DFT results

* (10-10) surface of fluorinated wurtzite-type ZnO, 11.9 F atoms/nm², ligand transfer F* + SiCl4 → Cl* + SiFCl3, which hands Cl to a top Zn atom (originally bonded to 4 F and 1 O; already with 1 Cl in place of as many F), 1.34 nm² cell: r²SCAN+rVV10 (remark: the surface is metastable, as it has a lower form) length of the new Cl-Zn bond in the product 2.31 Å